Simulation summary

When atomic oxygen on W(110) (O areal density 1.8 nm⁻², minimum-energy site) is calculated with r²SCAN+rVV10 on rescaled rev-vdW-DF2 geometries (remark: the same calculation in rev-vdW-DF2 missed its lab check on pure metals), the ΔE<sub>ads</sub> for H<sub>2</sub>O(g) + * → O* + H<sub>2</sub>(g) (negative if exothermic) is -2.01 eV. When Al<sub>C</sub> in C (space group Fd-3m) (ground-state structure at each charge state q) is calculated with DD-r²SCAN, the lowest principal value of the elastic dipole tensor for q = +1, E<sub>F</sub> = E<sub>VBM</sub> (positive = expansive) is 26.8 eV, the elastic dipole P<sub>mid</sub> (intermediate eigenvalue, positive for outward expansion of the crystal), charge +1, E<sub>F</sub> = VBM is 26.8 eV and the largest elastic dipole eigenvalue at charge +1, Fermi energy at the valence-band maximum (positive if the lattice expands) is 35.5 eV. We ran HISS on interstitial O in amorphous InGaZnO4 of low density (4.75 g/cm³) (at a site where it rests at charge 0 as a peroxide ion, with O bonded to Zn at 1.96 Å, Ga at 2.13 Å, and O bonded to Zn at 2.02 Å, In at 2.16 Å) (remark: a learned potential made the glass; not checked against measurements, and a related check on crystals missed; one site in one model) and found that its (0/-2) level's depth below the conduction band minimum is 1.25 eV and its (0/-2) level relative to the valence band maximum is 2.34 eV. When the reaction O-H* + SiMe3(NMe2) → O-SiMe3* + HNMe2 (first ligand exchange) on dried amorphous SiO2, with strained, exposed Si and 1.4 free OH per nm² (in-plane supercell area 1.45 nm²) is calculated with RPBE//r²SCAN+rVV10 (remark: r2SCAN+rVV10 missed its lab check on barriers; one patch of a glass that a learned potential made), the energy of the transition state above the separated reactants is 0.76 eV and the E<sub>b</sub>,rev referenced to the adsorbed products is 0.93 eV. When a C atom (in C3H8N; bonded to 2 H, N and C) of the adsorbed product of the step Hf(NEtMe)4 → Hf(NEtMe)3* + NEtMe* on adsorbate-free wurtzite-type ZnO(10-10) (0.75 nm⁻² coverage) is calculated with PBEsol ΔSCF on r²SCAN+rVV10 geometries (remark: its lab check passed, but had no case like this; the product may have lower forms), the C 1s binding energy (referenced to the vacuum level of the adsorbate-free surface, calibrated to one measured line) is 290.17 eV. We ran PBEsol on HSE06 geometries on Ga<sub>i</sub> in GaP (charge 0, spin 1/2, about Cs symmetry, nucleus: Ga with 4 P at 2.33 to 2.38 Å, 2.93 Å from the atom with the most spin) (remark: this charge is never the stable one; the state is in doubt) and found that its local spin population from Voronoi analysis is 0.021 electrons. We ran B2GP-PLYP-D3(BJ)//ωB97X-D3(BJ) on the gas-phase dissociative ionization e⁻ + SiMe2F(NHSiMe3) → SiMe2(NHSiMe3)⁺ + F + 2 e⁻ (remark: not checked against measurements) and found that its thermodynamic threshold (T = 0 K) is 12.26 eV. When wurtzite AlN doped with 16.7% In on the cation sites ((0001) epitaxial film, biaxial strain of -3%, alloy modelled by one Al<sub>40</sub>In<sub>8</sub>N<sub>48</sub> SQS, spatially uniform P reversal passing through hexagonal BN-like layers) is calculated with DFT-r2SCAN (remark: not checked against measurements), the polarization switching barrier is 706.1 meV per formula unit, the reaction energy of polarization switching, E<sub>final</sub> − E<sub>initial</sub>, without dopant rearrangement is 0.5 meV per formula unit and the P<sub>s</sub> = ΔP/2 along the c axis is 144.3 μC/cm². When CCCCC on the (0001) surface of ruthenium is calculated with rev-vdW-DF2, the Bader net charge Q<sub>ads</sub> is -1.38 e, the work-function difference between the surface with and without the adsorbate, one adsorbate per 1.02 nm² is -0.07 eV and the maximum harmonic vibrational wavenumber of the adsorbate is 1615 cm⁻¹. When one impact of a neutral 15 eV Ar atom on uncovered Mo(110) substrate (normal incidence, aimed 0.1 Å from the topmost Mo atom, impact parameters 0.10 Å to top-layer Mo and 1.47 Å to Mo lying 2.1 Å below the top, slab temperature 0 K, at maximum force on the projectile) is calculated with PBEsol on r²SCAN geometries (remark: not checked against measurements; one trajectory, not a mean), the P.E. w.r.t. the resting slab and a non-interacting projectile is 10.67 eV. We ran LC-ωPBE-D3(BJ)/SMD//B3LYP-D4 on NH<sub>3</sub>-assisted hydrolysis of the Si–O bond in Si(CH<sub>3</sub>)<sub>3</sub>-OSiH<sub>3</sub> (a low-k organosilicate cluster model) in aqueous solution (3 additional explicit water molecules, 1 M etchant, direct pathway without adduct formation) (remark: this method missed its lab check) and found that its Δ‡G at 25 °C (greatest increase from the reactants or any preceding local minimum) is 93.9 kJ/mol and its log10 of the reaction rate per bond in 1/s from the Eyring equation at 25 °C with 1 M etchant is -3.7. We ran scalar-relativistic Hartree-Fock on an isolated pair of neutral Br and Cd atoms (lowest electronic state found, spin-unrestricted) (remark: unlike r2SCAN's) and found that its net number of unpaired spins at a separation of 0.4 Å is 3 and its net number of unpaired spins at a separation of 0.45 Å is 3.